Calculated properties

Q: What does PBEsol + Boltzmann transport with a constant relaxation time give for Li2PdH2 (I4/mmm) (r2SCAN structure) (remark: the same calculation in r2SCAN missed its lab check on Hall coefficients for a constant mean free path; so anisotropic that a polycrystal's value can lie far from the mean)?
A: The ordinary R_H at 295 K (H ∥ a, low-field limit, negative if electron-like) is -3.67 ×10⁻¹⁰ m³/C, the R_H (ordinary, B → 0, B ∥ c, T = 295 K, negative if electron-like) is -6.53 ×10⁻¹⁰ m³/C and the directional mean of the ordinary Hall coefficient for ω_cτ ≪ 1 at 295 K (R_H < 0 for electrons) is -4.63 ×10⁻¹⁰ m³/C.